{"compound": "trigonal Pt₅S₄Se₆", "space_group": "P3m1", "method": "PET-MAD-S 1.6+D3(BJ) (machine-learned potential)", "Voigt–Reuss–Hill shear modulus [GPa]": 28.94, "E_Hill [GPa]": 72.38, "C11 [GPa]": 151.3, "C12 [GPa]": 49.91, "C13 [GPa]": 28.42, "C33 [GPa]": 36.10}